According to GGA-PBEsol, W diffusion along the Σ3(112)[1-10] symmetric tilt GB in fcc Rh (remark: the same calculation in r2SCAN missed its lab check) has a ΔE for moving the solute from its most stable bulk Rh site to the segregation site (negative = downhill) of -0.07 eV.